Task: estimate the PBEsol result for H_i[0] in tetragonal Ag2Au9Mn (P4/mmm, No. 123) (vs. pure elements, 24 atoms/cell) (remark: not the ground state).
Answer: formation enthalpy 0.74 eV

Q: What does LDA give for a neutral Sr interstitial in BaSrMg4 (F-43m) (24-atom cell, from the pure elements) (remark: doubtful: it includes the strain energy of another functional's geometry)?
A: The formation enthalpy is 1.78 eV.

Q: What does PET-OMat-S (machine-learned potential) give for Hf_Al[0] in hexagonal AlHf4C2Te (P-6m2, No. 187) (vs. pure elements, 32 atoms/cell)?
A: The formation enthalpy is 1.39 eV.

Task: estimate the PET-OMat-S (machine-learned potential) result for V_Ge[0] (site 3 of 3) in tetragonal RhIr3La2Ge4 (P-4m2, No. 115) (vs. pure elements, 30 atoms/cell).
Answer: formation enthalpy 3.20 eV